{"formula": "a-In-Zn-O (cation ratio In:Zn = 1:2)", "case": "Zn atom (bonded to 4 O; to 5 O without the defect; 3.27 Å from the defect) at interstitial H (charge -1; as H on metal; nearest metals Zn at 1.6 Å, In at 2.2 Å, Zn at 2.4 Å, In at 3.1 Å and Zn at 3.1 Å)", "xc": "DFT (r2SCAN)", "remark": "such values missed their lab check; a learned potential made the glass; usually not the lowest form at this charge", "nuclear quadrupole coupling constant C_Q of ⁶⁷Zn [MHz]": 34.4, "EFG asymmetry parameter η": 0.25}
{"formula": "reaction Co(iPr-dad)2(g) + 8 SiH2Cl2(g) → CoSi2(s) + 6 SiCl2(g) + 6 C2H2(g) + 4 HCN(g) + 14 H2(g) + 4 HCl(g)", "case": "iPr-dad: 1,4-diisopropyl-1,4-diazabutadiene", "xc": "RPBE//rev-vdW-DF2", "remark": "this method missed its lab check, putting depositions too far uphill", "reaction energy (electronic) [eV]": 30.04, "reaction Gibbs energy at 200 °C with all gaseous species at partial pressures of 1 bar [eV]": 9.77, "reaction Gibbs energy at 300 °C with all gaseous species at partial pressures of 1 bar [eV]": 6.21, "reaction Gibbs energy at 400 °C with all gaseous species at partial pressures of 1 bar [eV]": 2.63}
{"formula": "bare tetragonal SrTiO3(001), TiO2-ended", "case": "recoil ejection of O from the surface, kick along the outward normal to the O atom, which has 2 O-Sr and 2 O-Ti bonds to the surface and is outermost, 1.21 nm² cell at 0 K, one trajectory after a recoil of 10.23 eV", "xc": "r2SCAN molecular dynamics", "site-projected magnetic moment of the O (atomic spheres) at 4.9 fs [Bohr magnetons]": 0.00, "site-projected magnetic moment of the O (atomic spheres) at 10.1 fs [Bohr magnetons]": 0.00, "site-projected magnetic moment of the O (atomic spheres) at 15.01 fs [Bohr magnetons]": 0.00, "site-projected magnetic moment of the O (atomic spheres) at 22.09 fs [Bohr magnetons]": 0.87, "site-projected magnetic moment of the O (atomic spheres) at 30.63 fs [Bohr magnetons]": 0.94, "site-projected magnetic moment of the O (atomic spheres) at 41.09 fs [Bohr magnetons]": 1.03}
{"formula": "Co substituting for Al at the Σ9 (221)[1-10] symmetric tilt grain boundary in CsCl-type RuAl", "case": "substituting on the most open Al site, one solute atom per 0.80 nm²", "xc": "DFT (r2SCAN)", "remark": "not checked against measurements", "solute binding energy relative to a substitutional site in bulk RuAl, negative if bound [eV]": 0.16}